Simulation summary

With r2SCAN+rVV10, we obtain for RbBaVSe4 (#11) a Se 4p electron count per atom (filled states) of 4.8 and a mean energy of the filled selenium 4p states measured from the valence band edge of -1.90 eV.